compound, case, method, remark, result
gaseous Ti(MeCp)(NMe2)3, -, PBE0-D3(BJ), -, molecular dipole moment 0.33 D; ε_HOMO -5.58 eV; computed energy difference between the LUMO and the HOMO 4.88 eV; zero-point correction 939.7 kJ mol⁻¹; S°_298 618 J/(mol K); harmonic vibrational frequency of the most intense IR band 2961 cm-1
"XeF2/anatase-TiO2(101), clean surface", "coverage 0.86 per nm², reacted: split into Xe (unbound) and 2 × F (on Ti), 2 Xe-F bonds opened", HSE06-D3//r2SCAN+rVV10, not checked against measurements; other products may be lower, E_ads for reactive adsorption from the gas phase (negative if exothermic) -1.84 eV